[rev-vdW-DF2//r²SCAN+rVV10] Si(nPr)Cl3 adsorbed on α-cristobalite SiO2(101) with 2.4 OSiMe3 and 2.4 OH per nm², associative (non-dissociative) adsorption at 0.61 nm⁻² (remark: not checked against measurements; one of several forms of this termination): adsorption energy (negative if bound) = -0.51 eV
[vdW-DF2] HNEtMe adsorbed on Ru(0001), with a quarter layer of O in hcp hollows (2×2), associative (non-dissociative) adsorption at 0.99 nm⁻² (remark: not checked against measurements): adsorption energy (negative if bound) = -1.16 eV
[RPA@PBEsol//r²SCAN+rVV10] AlMe2Cl adsorbed on fluorinated monoclinic HfO2(001), with 7.6 bridging F per nm², coverage 0.95 per nm², intact (remark: not checked against measurements; one of several forms of this termination; counts from the monomer, though the vapour can be largely dimers; the surface is metastable, as it has a lower form): adsorption energy (negative if bound) = -1.94 eV
[HSE06-D3//r²SCAN+rVV10] SiHCl3 adsorbed on Si(100)-(2×1), with one NH2 and one H on each dimer, and every NH2 on the same side of the row, coverage 0.85 per nm², intact (remark: not checked against measurements; distant slab atoms move, so it may depend on the cell's size): adsorption energy (negative if bound) = -0.62 eV
[rev-vdW-DF2] Al(C2H5)3 adsorbate on the NiAl(110) slab with mixed Al–Ni termination and a pre-existing adlayer of 4.3 CO units per nm², slab area 0.94 × 10⁻¹⁴ cm² per cell (remark: this method missed its lab check on clean surfaces; it may split as it lands): adsorption energy E_ads (negative = bound) = -1.18 eV, adsorption energy difference from the bare surface (positive if weaker) = 0.02 eV
[optB88-vdW//rev-vdW-DF2] AlH2(acac) adsorbed on Al/Sc-terminated Al3Sc(111), acac: acetylacetonate (remark: the same calculation in rev-vdW-DF2 missed its lab check): adsorption energy E_ads (negative = bound) = -1.84 eV, E_form using solid Al and CH4, H2O and H2 gases as references = 2.05 eV
[r²SCAN+rVV10//rev-vdW-DF2] H2O adsorbed on Mo(110) with a precoverage of 2.7 CH2CHCH2 nm⁻², slab area 1.12 × 10⁻¹⁴ cm² per cell (remark: the same calculation in rev-vdW-DF2 missed its lab check on clean surfaces): adsorption energy E_ads (negative = bound) = -0.63 eV, adsorption energy difference from the bare surface (positive if weaker) = 0.16 eV
[RPBE-D3//r²SCAN+rVV10] SiMe4 adsorbed on β-Si3N4(0001) with 6.0 F and 6.0 NH per nm², associative (non-dissociative) adsorption at 0.67 nm⁻² (remark: not checked against measurements): adsorption energy (negative if bound) = -0.37 eV
[RPBE-D3//r²SCAN+rVV10] ZrCp(NMe2)3 adsorbed on amorphous Al2O3 with 7.2 OH per nm², associative (non-dissociative) adsorption at 0.45 nm⁻² (remark: not checked against measurements; one small patch, and a learned potential made the glass; the surface is metastable, as it has a lower form; at best metastable, as a reacted form is lower in r2SCAN+rVV10; a bond of the surface opens): adsorption energy (negative if bound) = -1.59 eV
[rev-vdW-DF2] O3 on a TiN(111) slab whose next N layer is fully exchanged for O, associative (non-dissociative) adsorption at 1.08 nm⁻² (remark: not checked against measurements; an idealized termination; at best metastable, as a reacted form is lower in r2SCAN+rVV10; a bond of the surface opens): adsorption energy (negative if bound) = -3.05 eV
[RPBE//rev-vdW-DF2] CH3I adsorbed on (10-11)-oriented ε-TaN terminated by nitrogen atoms (remark: the same calculation in rev-vdW-DF2 missed its lab check): adsorption energy E_ads (negative = bound) = -0.77 eV, reaction energy to form it from the gases CH4, HI and H2 = -0.04 eV
[rev-vdW-DF2] Al(CH3CH(CH2)CH3)I2 adsorbed on Al-terminated γ-TiAl(110) (remark: this method missed its lab check; some starts fell apart, so it may be short-lived): adsorption energy E_ads (negative = bound) = -1.98 eV, E_form using solid Al and CH4, HI and H2 gases as references = -1.38 eV
[r²SCAN+rVV10] ZnEt2 adsorbed on Si0.5Ge0.5(100)-(2×1), with one H on each dimer atom, associative (non-dissociative) adsorption at 0.82 nm⁻² (remark: not checked against measurements; one random arrangement of the alloy; at best metastable, as a reacted form is lower in r2SCAN+rVV10): adsorption energy (negative if bound) = -0.55 eV
[r²SCAN+rVV10//rev-vdW-DF2] Ir(EtCp)(chd) adsorbed on Ir(111) precovered with 7.4 O per nm², 1.61 nm² cell, chd: 1,3-cyclohexadiene (remark: the same calculation in rev-vdW-DF2 missed its lab check on clean surfaces; includes a transfer of charge that depends on the cell, and is probably overstated; an adsorbed state may be short-lived): adsorption energy E_ads (negative = bound) = -1.40 eV